Calculated properties

1. In2SnSe (space group No. 122): PBEsol V/N 32.6 Å3/atom
2. CoCu4Sn (space group No. 216): HSE06 (remark: not the ground state) elastic constant C44 37.29 GPa, νH 0.351, longitudinal wave velocity of the polycrystalline aggregate 4.271 km s⁻¹, transverse acoustic velocity vT in polycrystalline form 2.044 km s⁻¹, θD from elastic constants 284.1 K
3. MgNi (space group No. 123): HSEsol calculated bandgap 0.00 eV
4. InGa4As2Sb3 (space group R3m): PBEsol V/N 27.3 Å3/atom
5. KAuH2 (space group R-3m): PET-MAD-S 1.6 (machine-learned potential) (remark: doubtful: it relaxed to a cell whose proportions differ from the given one's by over 8%) Hill shear modulus 6.16 GPa, isotropic Young's modulus in the Voigt–Reuss–Hill (VRH) scheme 16.01 GPa, elastic constant C11 24.65 GPa, elastic constant C12 4.35 GPa, elastic constant C13 11.42 GPa, elastic constant C33 16.58 GPa
6. LaAuGa6 (space group No. 123), at 15 GPa: HSE12s calculated bandgap 0.00 eV
7. NiCuAs2 (space group No. 164): PBEsol (remark: without LO-TO splitting) top zone-centre optical mode 275 1/cm
8. LaInF6 (space group No. 225): WC calculated bandgap 6.15 eV
9. Na2LiRhH6 (space group No. 164), +0.8% biaxial strain in the (0001) plane: HSE06 a 5.246 angstrom, lattice constant c 4.971 angstrom, mass density 2.268 g/cm³, avg. NN distance rNN 1.837 angstrom, minimum first-shell coordination distance d_min of Na 2.381 angstrom, maximum distance from Na to its first-shell neighbors 2.647 angstrom
10. LuTlSSe (space group P-6m2): LDA (VWN) calculated minimum direct band gap 2.042 eV
11. InBSb2 (space group No. 115), -2% uniaxial strain along [100]: TM V/N 24.9 Å3/atom
12. rutile IrO2, +2% uniaxial strain along [100], other dimensions held: WC calculated bandgap 0.00 eV [measured: unstrained IrO2 (rutile, P42/mnm): band gap 0 eV (metallic, no gap)]